Within r2SCAN+rVV10, the reaction Si2Cl6 → SiCl3* + SiCl3* (dissociative adsorption; SiCl3 = trichlorosilyl) on bare β-Si3N4(0001) (1.50 nm² cell) (remark: not checked against measurements; other bonds change too) is found to have a reaction energy (from the separated reactants to the product) of -5.26 eV.
Within r2SCAN with semicore states, a Zn atom (bonded to 4 O at 1.88 to 2.17 Å) in amorphous ternary oxide containing gallium and zinc in a mole ratio of 1 to 2 (pristine structure from quench run 2) (remark: such values missed their lab check; a learned potential made the glass) is found to have a quadrupole coupling C_Q of ⁶⁷Zn of 28.0 MHz.
the gas-phase ion-pair formation e⁻ + SiMe2(NEt2) → SiMe(NEt2)⁺ + CH3⁻ + e⁻ was studied in CCSD(T)//ωB97X-D3(BJ) (remark: not checked against measurements), where its thermochemical threshold energy at 0 K equals 9.39 eV.
Pca2₁ HfO$_2$ with 6.25% Sn on the cation sites ((111) film, +2% biaxial strain, one Hf$_{30}$Sn$_2$O$_{64}$ SQS) was studied in r2SCAN+rVV10, where its mean Bader charge of Sn equals 2.58 e, its mean Bader charge of Hf equals 2.74 e and its mean Bader charge of O equals -1.36 e.
an isolated pair of neutral Mo and Ir atoms (lowest electronic state found, the interaction energy over the bare nuclei's repulsion) was studied in scalar-relativistic r2SCAN (remark: not checked against measurements), where its screening function (0.35 Å apart) equals 0.0811, its screening function (0.4 Å apart) equals 0.0636, its screening function (0.45 Å apart) equals 0.0499, its screening function (0.5 Å apart) equals 0.0392, its screening function (0.6 Å apart) equals 0.0253 and its screening function (0.7 Å apart) equals 0.0170.
atomic fluorine adsorbed on TiN(100) exposing both N and Ti atoms was studied in optB88-vdW//rev-vdW-DF2 (remark: the same calculation in rev-vdW-DF2 missed its lab check), where its adsorption energy (negative if bound) equals -5.56 eV and its formation energy (against HF(g) and H2(g)) equals -1.76 eV.
A Zn atom (bonded to 4 O; 2.48 Å from the defect) at interstitial H (charge -1; as a hydroxyl; nearest metals Zn at 2.5 Å, Zn at 2.5 Å, Zn at 2.5 Å, Ga at 3.2 Å and Ga at 3.2 Å) in a-InGaZnO (In:Ga:Zn = 1:2:1) was studied in r2SCAN meta-GGA (remark: not checked against measurements; a learned potential made the glass; metals trap two of the electrons, and in HSE06 such forms are almost never as stable as charge +1; includes a lasting rearrangement of the glass; without the cell's charged background, about 0.2 eV higher per unit of positive charge; with the core hole its sign may differ), where its initial-state Zn 1s binding-energy shift (relative to its element's mean in the defect-free film) equals 0.06 eV and its initial-state Zn 1s binding-energy shift (relative to the same atom without the defect) equals 0.30 eV.
Within RPBE//rev-vdW-DF2, HCN* → CH* + N* on Ru(0001) precovered with 5.9 N/nm² (surface cell area 1.02 nm²) (remark: the barrier may be too high, as the path starts above the reactants' lowest state) is found to have an activation barrier from the adsorbed reactant of 1.18 eV, a reverse activation barrier from the separately adsorbed products of 1.52 eV and an energy of the transition state less that on the clean surface, both relative to the gas of 1.38 eV.
Within CCSD(T)//ωB97X-D3(BJ), the gas-phase ion-pair formation e⁻ + 1,3-C4F6 → CF2CFCCF2⁺ + F⁻ + e⁻ (parent molecule: hexafluoro-1,3-butadiene) (remark: not checked against measurements) is found to have a thermochemical threshold energy at 0 K of 9.70 eV.
The $\mathrm{P_{Si}}$–$\mathrm{N_{i}}$ center in 4H-carborundum (4H polytype, charge +1, spin 1/2, on the quasi-cubic site of Si, about C1 symmetry, nucleus: C with 1 P at 1.79 Å and 3 Si at 1.88 to 1.95 Å, 2.7 Å from the atom with the most spin) was studied in HSE06 hybrid DFT, where its principal ¹³C hyperfine value (smallest in size) equals 16.3 MHz, its principal ¹³C hyperfine value (middle in size) equals 16.5 MHz, its principal ¹³C hyperfine value (largest in size) equals 26.4 MHz and its core-polarization part of the isotropic ¹³C hyperfine coupling equals -2.69 MHz.
Within scalar-relativistic r2SCAN, an isolated P⁰–Sc⁰ atom pair (pair potential normalized to the Coulomb repulsion of the bare nuclei, lowest electronic state obtained) (remark: not checked against measurements) is found to have a screening function (1 Å apart) of 0.0164, a screening function (1.1 Å apart) of 0.0113, a screening function (1.2 Å apart) of 0.00778, a screening function (1.3 Å apart) of 0.00541, a screening function (1.4 Å apart) of 0.00357 and a screening function (1.5 Å apart) of 0.00220.
Within r2SCAN meta-GGA, copper diffusion by exchange with a vacancy in trigonal divanadium nitride (V$_2$N) [P$\bar{3}$1m, trigonal] (V-site substitutional–vacancy pair, vacancy also on the V site) (remark: not checked against measurements; activation energies built on it missed their lab check) is found to have a migration barrier (within the (001) plane) of 2.75 eV, a upper bound on the migration barrier (in all three dimensions) of 2.79 eV and a top of the highest hop in which the guest moves (above the lowest guest-vacancy pair) of 0.82 eV.
Within ωB97M-V//r2SCAN+rVV10, the reaction O-Sn(NMe2)3* + OH → O-Sn(NMe2)2(NMeCH2)* + H2O (hydrogen abstraction by a radical; following O-H* + Sn(NMe2)4 → O-Sn(NMe2)3* + HNMe2; the grafted Sn is bonded to one O of the surface) on α-cristobalite SiO2(101) with 4.9 single silanols per nm² (1.63 nm² cell) (remark: not checked against measurements) is found to have a reaction energy (from the separated reactants to the separated products) of -1.22 eV, a reaction energy (from the separated reactants to the separated products, at the best site found) of -1.47 eV, a reaction energy (from the separated reactants to the adsorbed products, before desorption) of -1.71 eV and a desorption energy of the gaseous product of 0.49 eV.
Within RPBE//rev-vdW-DF2, the reaction SiH2SiH2* → 2 SiH2* on Si-terminated C49-TiSi2(021) (axes a < c < b) (remark: not checked against measurements) is found to have a reaction energy (each species adsorbed separately) of 0.53 eV.
the gas-phase dissociation TiCl(OMe)2 → TiCl(OMe) + OCH3 was studied in r2SCAN-D4//ωB97X-D3(BJ) (remark: not checked against measurements), where its bond dissociation energy at 0 K equals 4.56 eV.
Within HSE06 hybrid DFT, As on Ga's site next to a vacancy of Ga in zinc-blende GaAs [F-43m] (in its lowest form at each charge) is found to have a relaxation volume (charge -1, Fermi level at the valence band top) of -14.9 Å³, a relaxation volume (charge -1, Fermi level at the conduction band bottom) of -33.6 Å³, a slope of the formation energy with tensile biaxial strain in the (001) plane (charge -1, Fermi level at the valence band top, minimum over orientations) of 76 meV/%, a slope of the formation energy with tensile biaxial strain in the (001) plane (charge -1, Fermi level at the valence band top, maximum over orientations) of 77 meV/%, a slope of the formation energy with tensile strain under uniaxial stress along [110] (charge -1, Fermi level at the valence band top, minimum over orientations) of 31 meV/% and a slope of the formation energy with tensile strain under uniaxial stress along [110] (charge -1, Fermi level at the valence band top, maximum over orientations) of 45 meV/%.